DFT results

compound  system  functional  remark  result
tetragonal (P42/nmc) Hf0.5Zr0.5O2 with Ge on 6.25% of the cation sites  clamped to the polar phase's (111) plane at +2% biaxial strain, in its own lowest orientation, one quasi-random Hf15Zr15Ge2O64 cell  r2SCAN meta-GGA  not checked against measurements; the tetragonal cell is distorted, and is tetragonal only on average  calculated band gap (counting any defect levels) 4.71 eV
amorphous InGaZnO$_{4}$ quenched at 3 K/ps  In atom (neighbours O at 2.11, 2.12, 2.22, 2.24 and 2.29 Å; nearest metal Zn at 3.00 Å; 4.64 Å from the defect) at an O vacancy (charge +1; the missing O was bonded to 1 In, 1 Ga and 2 Zn; nearest metals Ga at 1.9 Å, Zn at 2.0 Å, Zn at 2.3 Å, In at 2.5 Å and Zn at 3.0 Å)  r2SCAN meta-GGA  a learned potential made the glass; this form is never the stable one in HSE06  net s spin on the atom (in its PAW sphere) 0.006 electrons; net p spin on the atom (in its PAW sphere) 0.004 electrons; net d spin on the atom (in its PAW sphere) 0.001 electrons
bare (111) face of platinum  reaction Mo(NMe2)4 → Mo(NMe2)3* + NMe2* (Mo(NMe2)4 = tetrakis(dimethylamido)molybdenum), 1.07 nm² cell, gas at 10 Pa  transition-state theory on optB88-vdW//r2SCAN+rVV10  r2SCAN+rVV10 missed its lab check on sticking probabilities; a higher saddle may lie on the way; crowded by its periodic images; its electronic state is in doubt; other bonds change too; the product can fall back, so it assumes a further step that takes 1 s  log10 of the net rate per site in s⁻¹, ignoring competing reactions (150 °C) -0.4; log10 of the net rate per site in s⁻¹, ignoring competing reactions (250 °C) 0.0; log10 of the net rate per site in s⁻¹, ignoring competing reactions (350 °C) 0.3; log10 of the net rate per site in s⁻¹, ignoring competing reactions (450 °C) 0.6
amorphous In-Ga-Zn oxide (In:Ga:Zn = 1:3:2)  Zn atom (neighbours O at 1.84, 1.89 and 1.95 Å; nearest metal Ga at 2.91 Å; 2.4 Å from the defect) at an O vacancy (charge +2; the missing O was bonded to 1 Ga and 2 Zn; nearest metals Zn at 2.4 Å, Zn at 2.6 Å, Ga at 2.8 Å, Ga at 3.4 Å and Ga at 3.4 Å)  HSE06 on r2SCAN geometries  such values missed their lab check; a learned potential made the glass  quadrupole coupling C_Q of ⁶⁷Zn 53.9 MHz; field-gradient asymmetry η 0.46
gas-phase dissociative ionization e⁻ + SiF3(NHMe) → SiF3 + NHMe⁺ (rearranged) + 2 e⁻  -  B2GP-PLYP-D3(BJ)//ωB97X-D3(BJ)  not checked against measurements  thermochemical threshold energy at 0 K 10.72 eV
HCl(a) → Cl(a) + H(a) on the Mo(110) surface predosed with nitrogen to a coverage of 8.0 atoms/nm²  1.12 nm² cell  harmonic transition-state theory on RPBE//rev-vdW-DF2  -  log10 of the backward rate constant in s⁻¹ (300 °C, per site at unit coverages) 1.2
a-Al$_{2}$O$_{3}$ with an OH site density of 7.2 sites/nm²  reaction Mo(CO)6 → Mo(CO)5* + CO at a full inhibitor layer of acetylacetone (enol) (bound by Hacac + OH* → C5H7O2* + H2O; 3.6 per nm²), 1.11 nm² cell, gas at 10 Pa  transition-state theory on r2SCAN+rVV10  not checked against measurements; a surface atom is drawn up, over an unknown barrier; an unconfirmed saddle; one patch of a glass that a learned potential made; the slab has a lower form; with estimated vibrations  log10 of the prefactor of the reaction from the adsorbed state in s⁻¹ (250 °C) 12.9; log10 of the rate constant of the reaction from the adsorbed state in s⁻¹ (250 °C) -6.5
α-cristobalite SiO2(101) with 4.9 single silanols per nm²  surface O atom (bonded to Si, and to Hf of the adsorbate; 0.4 Å below the adsorbate-free surface's top heavy atom) beside the adsorbed product of the step Hf-O-H* + HfCl4 → Hf-O-HfCl3* + HCl (earlier: HfCl4 binds at O-H and loses Cl as HCl, then H2O replaces the grafted group's Cl with OH, releasing HCl (three times)), coverage 0.61 per nm²  r2SCAN+rVV10  the product may have lower forms  bond length O-Si 1.62 Å; bond length O-Hf (to the adsorbate) 1.93 Å